crystal & symmetry & theory & volume [Å³/atom] \\
\hline
NiCoZr$_{2}$ & P2$_{1}$/m & r²SCAN+rVV10 & 16.1 \\